Computed values

H-precovered 4H-SiC(000$\bar{1}$) surface with bilayer steps, bare only where the reaction needs open sites, reaction NH2* → NH2(g) (desorption of a radical) at a surface Si atom at a step's edge, a neighbouring Si bears H, 2.62 nm² cell
functional: r²SCAN+rVV10
length of the Si-N bond before it breaks: 1.72 Å